Simulation summary

Formula	System	Method	Remark	W 4f7/2 core-level binding energy relative to E_F (calibrated against one experimental peak) [eV]	E_B(W 4f7/2) − E_B(substrate W 4f7/2) [eV]	ΔBE_initial(W 4f7/2) vs. substrate peak [eV]	W 4f7/2 XPS shift due to final-state effects, measured from the substrate's own peak [eV]
clean W(110)	surface W atom (bonded to 10 W, and to Al of the adsorbate; level with the adsorbate-free surface's top heavy atom) beside intact adsorbed AlMe2Cl, coverage = 0.88/nm2	r²SCAN ΔSCF on r²SCAN+rVV10 geometries	its lab check passed, but had no case like this; at best metastable, as a reacted form is lower	31.03	-0.36	-0.22	-0.14